Computed values

According to PBEsol, the neutral point defect V_Cl (5-fold site) in Rb2TaSCl5 (I4mm, No. 107) (36-atom cell) (remark: doubtful: the moment doesn't fit the electron count, so bands are partly filled on this k-mesh) has a theoretical max. energy gap near E_F of 2.235 eV and a theoretical occupied-unoccupied gap of 0.000 eV.

At the HSE06 level, the neutral point defect V_Cu in CuRhF6 (P-31c, No. 163) (48-atom cell) (remark: doubtful: the cells may be in different spin or electronic states, so their differences needn't come from the stated change) shows a theoretical max. energy gap near E_F of 0.815 eV, a theoretical occupied-unoccupied gap of 0.815 eV and a largest atomic spin magnetic moment of 1.164 μB.

According to PBEsol, Zr4Au4AlGa3 (P-43m, No. 215) has a theoretical bandgap energy of 0.57 eV.

At the r²SCAN level, Fe substituting for Ir in TiIrCoAl (F-43m) (1 in 8) shows a substitution energy of 1.86 eV.